orthorhombic AgAl (Pnma) / r2SCAN-L / mean density of states in a window of roughly ±0.2 eV centred on E_F 0.264 states/eV per atom
tetragonal Ba2Ag (I4/mmm) / HSE06 / mean density of states in a window of roughly ±0.2 eV centred on E_F 0.862 states/eV per atom / average Fermi velocity 4.443 10⁵ m/s